HfO<sub>2</sub> + 6.25 at.% Gd (cation basis), orthorhombic Pbca, antipolar, with 1.56% of O sites empty to balance the dopant charge, in-plane lattice fixed to the polar phase's (001) plane at +3% biaxial strain, most stable orientation of this phase, one Hf<sub>30</sub>Gd<sub>2</sub>O<sub>63</sub> special quasirandom structure by HSE06 on r²SCAN+rVV10 geometries (remark: not checked against measurements; 4f levels left out) => highest occupied level relative to that of the polar Pca2_1 film, aligned at the anions 0.02 eV, conduction-band-minimum shift from the polar Pca21 film's value, anion-aligned 0.55 eV